Crystal; Space group; System; Theory; Remark; Result
tetragonal W2RuPt; #123; -; PBEsol; -; electron-phonon resistivity at 300 K 11.4 micro-ohm cm
monoclinic BaCuAuF6; #5; -; WC; doubtful: the run may have ended in a false, metastable or unconverged electronic or spin state; theoretical energy gap 0.00 eV
Nb3Al5; Cmmm; -; PBEsol; -; volume per atom 16.1 Å^3/atom
rhombohedral K3Cu3P2; #166; -; PBEsol; -; E_form -0.31 eV per atom
orthorhombic Sc5SbBi4; #71; -; PBEsol; -; bulk modulus B0 66 GPa
rhombohedral TiSiC2; #160; -; PET-OMat-S (machine-learned potential); -; lowest zone-center optical phonon frequency (negative if imaginary) 151.2 cm⁻¹
tetragonal Ca2AuMg; #123; -; PBEsol; -; volume per atom 25.4 Å^3/atom
Y2C; P63/mmc; -; AM05; -; electronic density of states near the Fermi level (within about 0.2 eV) 1.016 states/eV per atom
rhombohedral Mg7S2Se3Te2; #160; +2% biaxial strain in the (0001) plane; PBEsol; -; strain perpendicular to the (0001) plane -1.605 %
tetragonal BiGaO2S; #99; -; PBEsol; -; "orientationally averaged effective hole mass (harmonic average) 0.690 m₀; arithmetic mean of the Voigt and Reuss shear moduli 44.33 GPa; Young's modulus E in the Hill approximation 116.8 GPa; elastic modulus C11 180.9 GPa; elastic modulus C12 121.0 GPa"
cubic TaIrTiAl; #216; -; HISS; not the ground state; bulk modulus B0 215 GPa
TiSiO4; Cmmm; -; GW (G0W0@HSE06); -; theoretical minimum direct energy gap 3.270 eV